First-principles data

Sr2MoWO8 (space group I-4, tetragonal) / DFT (LDA) / enthalpy of formation: -2.98 eV/atom